Computed values

[harmonic transition-state theory on r²SCAN+rVV10//rev-vdW-DF2] CHCCH* → CHC* + CH* on Rh(111) (remark: the same calculation in rev-vdW-DF2 missed its lab check on barriers; the slab's lower magnetic state isn't used): log10 of the forward rate constant in s⁻¹ (200 °C) = 0.7, log10 of the forward rate constant in s⁻¹ (300 °C) = 2.9, log10 of the forward rate constant in s⁻¹ (400 °C) = 4.5, log10 of the backward rate constant in s⁻¹ (300 °C, per site at unit coverages) = 1.0
[harmonic transition-state theory on r²SCAN+rVV10//rev-vdW-DF2] reaction Ir(EtCp)* + O* → Ir* + cyclo[C(CH2CH3)(O)CHCHCHCH]* on Ir(111) (remark: the same calculation in rev-vdW-DF2 missed its lab check on barriers; the saddle is only one stage's, and another may be higher; the barrier may be too low, as DFT didn't follow the whole path; DFT didn't follow the whole path): log10 of the forward rate constant in s⁻¹ (200 °C, per site at unit coverages) = -14.9, log10 of the forward rate constant in s⁻¹ (300 °C, per site at unit coverages) = -10.4, log10 of the forward rate constant in s⁻¹ (400 °C, per site at unit coverages) = -7.2, log10 of the backward rate constant in s⁻¹ (300 °C, per site at unit coverages) = 1.9
[harmonic transition-state theory on rev-vdW-DF2] the reaction H2* + O* → OH* + H* on Mo/Si-terminated tetragonal MoSi2(110) (remark: this method missed its lab check on barriers): log10 of the forward rate constant in s⁻¹ (200 °C, per site at unit coverages) = 1.7, log10 of the forward rate constant in s⁻¹ (300 °C, per site at unit coverages) = 3.5, log10 of the forward rate constant in s⁻¹ (400 °C, per site at unit coverages) = 4.8, log10 of the backward rate constant in s⁻¹ (300 °C, per site at unit coverages) = 8.8
[harmonic transition-state theory on optB88-vdW//rev-vdW-DF2] elementary step Al(N(CH3)2)3Cl* → Al(N(CH3)2)2Cl* + N(CH3)2* over the Al-terminated (110) surface of Al3Ti (remark: the same calculation in rev-vdW-DF2 missed its lab check on barriers): log10 of the forward rate constant in s⁻¹ (200 °C) = 8.2, log10 of the forward rate constant in s⁻¹ (300 °C) = 9.1, log10 of the forward rate constant in s⁻¹ (400 °C) = 9.7, log10 of the backward rate constant in s⁻¹ (300 °C, per site at unit coverages) = 1.1
[harmonic transition-state theory on optB88-vdW//rev-vdW-DF2] Langmuir–Hinshelwood step H2* + O* → OH* + H* on the (110) surface of Mo precovered with 10.7 O per nm², in-plane cell area 1.12 nm² (remark: the same calculation in rev-vdW-DF2 missed its lab check on clean surfaces' barriers; the layer has a lower arrangement that the search missed; the layer rearranges into a higher form than its reference, and a lower one may exist): log10 of the forward rate constant in s⁻¹ (200 °C, per site at unit coverages) = -1.3, log10 of the forward rate constant in s⁻¹ (300 °C, per site at unit coverages) = 1.1, log10 of the forward rate constant in s⁻¹ (400 °C, per site at unit coverages) = 2.9
[harmonic transition-state theory on RPBE//rev-vdW-DF2] SiH3Cl* ⟶ SiH2Cl* + H* at the Ni-terminated (100) facet of δ-phase Ni2Si (lattice constants b < a < c) (remark: it probably has a faster way to split): log10 of the forward rate constant in s⁻¹ (200 °C) = 12.8, log10 of the forward rate constant in s⁻¹ (300 °C) = 12.9, log10 of the forward rate constant in s⁻¹ (400 °C) = 12.9, log10 of the backward rate constant in s⁻¹ (300 °C, per site at unit coverages) = 9.3, log10 of the reaction probability per collision from the gas (300 °C) = 0.0
[harmonic transition-state theory on optB88-vdW//rev-vdW-DF2] elementary step HCO* + * → CO* + H* on RuAl(100) with Al termination (remark: the same calculation in rev-vdW-DF2 missed its lab check on barriers): log10 of the forward rate constant in s⁻¹ (200 °C) = 7.2, log10 of the forward rate constant in s⁻¹ (300 °C) = 8.5, log10 of the forward rate constant in s⁻¹ (400 °C) = 9.4, log10 of the backward rate constant in s⁻¹ (300 °C, per site at unit coverages) = 10.3
[harmonic transition-state theory on rev-vdW-DF2] AlClF2(ads) → AlF2(ads) + Cl(ads) on NiAl(110) with mixed Al/Ni termination (remark: this method missed its lab check on barriers; the saddle has no imaginary mode on a rigid slab): log10 of the forward rate constant in s⁻¹ (200 °C) = 7.4, log10 of the forward rate constant in s⁻¹ (300 °C) = 8.4, log10 of the forward rate constant in s⁻¹ (400 °C) = 9.1, log10 of the backward rate constant in s⁻¹ (300 °C, per site at unit coverages) = 11.4, log10 of the reaction probability per collision from the gas (300 °C) = 0.0
[harmonic transition-state theory on RPBE//rev-vdW-DF2] the reaction Al(iPr-amd)I2* → AlI2* + iPr-amd* on Al-terminated θ-CuAl2(001), iPr-amd: N,N'-diisopropylacetamidinate (remark: the saddle has no imaginary mode on a rigid slab; the surface itself rearranges; further bonds break past the saddle; the reactant is unbound in this method, so this means little): log10 of the forward rate constant in s⁻¹ (200 °C) = 2.4, log10 of the forward rate constant in s⁻¹ (300 °C) = 4.4, log10 of the forward rate constant in s⁻¹ (400 °C) = 5.7
[harmonic transition-state theory on r²SCAN+rVV10//rev-vdW-DF2] elementary step SiBrCl3* + * → SiBrCl2* + Cl* on TaSi2(10-12) with Si termination (remark: the same calculation in rev-vdW-DF2 missed its lab check on barriers): log10 of the forward rate constant in s⁻¹ (200 °C) = 6.7, log10 of the forward rate constant in s⁻¹ (300 °C) = 7.7, log10 of the forward rate constant in s⁻¹ (400 °C) = 8.4, log10 of the backward rate constant in s⁻¹ (300 °C, per site at unit coverages) = -2.3, log10 of the reaction probability per collision from the gas (300 °C) = -5.3
[harmonic transition-state theory on RPBE//rev-vdW-DF2] the reaction CH3CNHCH2* → CH3CNHCH* + H* on Ru(10-15): log10 of the forward rate constant in s⁻¹ (200 °C) = 6.0, log10 of the forward rate constant in s⁻¹ (300 °C) = 7.3, log10 of the forward rate constant in s⁻¹ (400 °C) = 8.2, log10 of the backward rate constant in s⁻¹ (300 °C, per site at unit coverages) = 6.0
[harmonic transition-state theory on r²SCAN+rVV10//rev-vdW-DF2] reaction TiF4* + SiI3* → TiF3* + SiFI3* on Si-terminated C49-TiSi2(021) (axes a < c < b) (remark: the same calculation in rev-vdW-DF2 missed its lab check on barriers; the surface itself rearranges; an adsorbate has partly split; further bonds break past the saddle): log10 of the forward rate constant in s⁻¹ (200 °C, per site at unit coverages) = 9.4, log10 of the forward rate constant in s⁻¹ (300 °C, per site at unit coverages) = 9.8, log10 of the forward rate constant in s⁻¹ (400 °C, per site at unit coverages) = 10.2
[harmonic transition-state theory on r²SCAN+rVV10//rev-vdW-DF2] the reaction CH3CH2CH2* → CH3CH2CH* + H* on Si-terminated PtSi(011) (axes b < a < c) (remark: the same calculation in rev-vdW-DF2 missed its lab check on barriers; the barrier may be too low, as DFT didn't follow the whole path): log10 of the forward rate constant in s⁻¹ (200 °C) = -5.5, log10 of the forward rate constant in s⁻¹ (300 °C) = -2.4, log10 of the forward rate constant in s⁻¹ (400 °C) = -0.1, log10 of the backward rate constant in s⁻¹ (300 °C, per site at unit coverages) = 3.3
[harmonic transition-state theory on rev-vdW-DF2] CH3OH(ads) → CH3O(ads) + H(ads) on CoSi(100) with mixed Co/Si termination (remark: this method missed its lab check on barriers): log10 of the forward rate constant in s⁻¹ (200 °C) = 6.5, log10 of the forward rate constant in s⁻¹ (300 °C) = 7.5, log10 of the forward rate constant in s⁻¹ (400 °C) = 8.3, log10 of the backward rate constant in s⁻¹ (300 °C, per site at unit coverages) = 3.3, log10 of the reaction probability per collision from the gas (300 °C) = -2.0
[harmonic transition-state theory on RPBE//rev-vdW-DF2] the reaction CH3CCHC(CH2)O* → CH3CCHCCH2* + O* on Si-terminated NiSi2(111) (remark: the barrier may be too low, as DFT didn't follow the whole path): log10 of the forward rate constant in s⁻¹ (200 °C) = 4.8, log10 of the forward rate constant in s⁻¹ (300 °C) = 6.3, log10 of the forward rate constant in s⁻¹ (400 °C) = 7.4, log10 of the backward rate constant in s⁻¹ (300 °C, per site at unit coverages) = 5.4
[harmonic transition-state theory on RPBE//rev-vdW-DF2] adsorbed-state conversion of Ti(NH3)F into Ti(NH2)(HF) on (100)-oriented TiN with nitrogen/titanium surface termination (remark: only an estimate, as no saddle converged; a reactant or product has no intact minimum): log10 of the forward rate constant in s⁻¹ (200 °C) = -3.4, log10 of the forward rate constant in s⁻¹ (300 °C) = -0.4, log10 of the forward rate constant in s⁻¹ (400 °C) = 1.7